Computed values

Calculations on the (001) surface plane of Mg9Zn2O11HF (#11) with band alignment (HSE06, as a correction to r²SCAN+rVV10) yield a minimum band offset relative to CdTe (HSE06) of -0.28 eV, a VBO for holes coming from CdTe (HSE06, most stable face) of -0.28 eV and a HSE06 conduction band offset relative to CdTe for the most stable surface of 3.94 eV.
With band alignment (HSE06, as a correction to r²SCAN+rVV10), we obtain for the (001) surface plane of SnCaF6 (#14) a minimum band offset relative to CdTe (HSE06) of 0.25 eV, a VBO for holes coming from CdTe (HSE06, most stable face) of 6.08 eV and a HSE06 conduction band offset relative to CdTe for the most stable surface of 0.25 eV.